Calculated properties

HSE06 hybrid DFT gives a (001)-oriented surface of stannite-type Cu2CdGeTe4 (terminated by half a layer of Cu, with 2 Te beneath, from the bulk band edges) an electron affinity of 4.2 eV.